First-principles data

Q: What does RPBE give for the O interstitial solute at the 77° (9 5̄ 4̄ 3̄)/(3̄ 8 5̄ 7̄) asymmetric GB in hcp-Ru (site ranked 98 of 116 by stability with a machine-learned interatomic potential (1 = most stable), 1.09 solute atoms/nm²) (remark: not checked against measurements; may depend on the cell's size)?
A: The segregation energy from its most stable site in bulk Ru (negative if bound) is -0.20 eV.